First-principles data

Pt substituting for Cu (next to 3 Ca and 6 Mg) in CaMgCu (P31m) (1 in 18) was studied in r2SCAN, where its N(E) within ~0.4 eV of EF equals 0.561 states/eV per atom. A gold substitutional on rhodium (Au_Rh) in Mg2NbRh4In (#123) (site fraction 1/16) was studied in PBEsol, where its substitution energy E_sub equals 1.1 eV. Within mTASK, the (100) surface of Ta3Pd (#65) (10.3 Å thick film) is found to have a WF of 3.3 eV. Within PET-OMat-S (machine-learned potential), the (10-10) surface of TaAs (P63/mmc) (8.7 Å film) is found to have a surface energy σ of 1.3 J m⁻². Within HSE06, the (11-20) surface of CoPtNi3 (#160) (7.7 Å thick film) is found to have a N(E) within ~0.2 eV of EF of 0.214 states/eV per atom, a degree of spin polarisation around EF of -1.25 % and a max. atomic spin moment ms of 2.220 μ_B. The (100) surface of TiAl3N4 (#139) (6.2 Å thick film) was studied in HSE03 (remark: doubtful: it includes the strain energy of another functional's geometry), where its surface energy σ equals 1.5 J m⁻². Within r2SCAN, BaSrGe2 (#26) is found to have a N(E) within ~0.4 eV of EF of 0.375 states/eV per atom. CsRbCd2SbAs (#44) was studied in r2SCAN, where its mean As–neighbor distance (4 nearest neighbors) equals 2.828 angstrom. Within r²SCAN+D4, a neutral barium self-interstitial (Ba_i) in Ba4SrAu2O8 (#139) (supercell of 30 atoms) is found to have a total spin magnetic moment of the cell of 1.951 μ_B and a max. atomic spin moment ms of 0.436 μ_B. Within BEEF-vdW, a calcium substitutional on scandium (Ca_Sc) in Y4ScAs5 (#87) (site fraction 1/4) is found to have a N(E) within ~0.4 eV of EF of 0.157 states/eV per atom. Within SOGGA11, a nickel substitutional on copper (Ni_Cu) (next to 3 Al, 3 Co, 1 Cu and 4 Hf) in Hf2CoCu3Al2 (#156) (site fraction 1/12) is found to have a substitution energy E_sub of -0.7 eV. Within optB88-vdW, a neutral interstitial carbon atom (C_i) in Zr2Ru3In (#123) (supercell of 24 atoms) is found to have a N(E) within ~0.4 eV of EF of 0.401 states/eV per atom.